Computed values

| crystal | symmetry | case | theory | remark | substitution energy [eV] |
|---|---|---|---|---|---|
| ordered GaP0.2As0.6Sb0.2 | Cm | point defect Sn_Sb, 1 in 5 | PET-OMat-S (machine-learned potential) | - | 0.6 |
| hexagonal pentatitanium trisilicide | - | point defect Cd_Si, 1 in 12 | r²SCAN+SOC | doubtful: it includes the strain energy of another functional's geometry | 2.9 |
| TaPd | P4/nmm | point defect Na_Ta, 1 in 16 | PBEsol | - | 2.3 |
| TiMo3Se4Te4 | P3m1 | point defect S_Se (site 2 of 4), 1 in 12 | HSE06 | doubtful: it includes the strain energy of another functional's geometry | -0.1 |
| La5B2N4O2 | P-1 | point defect Cl_O, 1 in 4 | HSE06 | - | 3.0 |
| NaLaTl2I6 | R3 | point defect Li_Na, 1 in 4 | r²SCAN+rVV10 | - | 0.2 |
| KYTe2 | R-3m | Sb substituting for Te, 1 in 14 | LDA | doubtful: it includes the strain energy of another functional's geometry | 2.2 |
| Sr4SnO6 | R-3c | point defect In_Sn, 1 in 4 | PET-OMat-S (machine-learned potential) | - | 1.5 |
| Sr2RuAlO6 | Fm-3m | point defect Na_Sr, 1 in 8 | HSE06 | not the ground state; doubtful: it includes the strain energy of another functional's geometry | 5.1 |
| L12 NbRu3 | - | vanadium substitutional on Nb, 1 in 8 | AM05 | doubtful: it includes the strain energy of another functional's geometry | 0.2 |
| Hf2ZrTaS8 | P2/m | point defect La_Hf (site 1 of 2), 1 in 4 | OFR2 | doubtful: it includes the strain energy of another functional's geometry | 1.3 |
| ordered Cd0.25Hg0.375Zn0.375Te | P-4 | point defect Al_Zn (site 2 of 2), 1 in 6 | PET-OMAD-S (machine-learned potential) | - | 0.1 |
| Mg2Pd4In3 | P-3m1 | point defect Au_Pd (14-fold site), 1 in 16 | PBEsol | - | 0.4 |
| trirutile nickel tantalate | - | point defect Sc_Ta, 1 in 8 | HSE06 | doubtful: it includes the strain energy of another functional's geometry | 3.2 |
| Ta15W | Pm-3m | Nb substituting for Ta (site 1 of 4), 1 in 30 | rev-vdW-DF2 | doubtful: it includes the strain energy of another functional's geometry | 0.0 |
| VTa4NbC6 | P3m1 | point defect Ti_V, 1 in 4 | r²SCAN+rVV10 | - | -1.3 |
| Bi3SbS3Te3 | Cm | P substituting for S (next to 3 Bi), 1 in 9 | r²SCAN+D3(BJ) | - | 1.8 |
| MgZrRhZn | F-43m | point defect Sn_Mg, 1 in 8 | OFR2 | doubtful: it includes the strain energy of another functional's geometry | -0.4 |
| AlB2-type tantalum diboride | P6/mmm | point defect Ag_Ta, 1 in 24 | PBEsol | doubtful | 4.2 |
| Hf3SSe3Te2 | P3m1 | point defect Sb_S, 1 in 4 | optB88-vdW | - | 3.0 |
| ZrMoN2 | R-3 | point defect Hf_Zr (site 2 of 2), 1 in 12 | r²SCAN+SOC | - | -0.1 |
| Tl2Pt2O7 | Fd-3m | Cd substituting for Tl, 1 in 8 | PBEsol | - | -0.1 |
| Sc2Ir | Fd-3m | point defect W_Sc (6-fold site), 1 in 16 | PET-MAD-S 1.6 (machine-learned potential) | - | 1.0 |
| Ag2CdSnSe4 | Pm | point defect Al_Cd, 1 in 4 | LDA | doubtful: it includes the strain energy of another functional's geometry | -1.4 |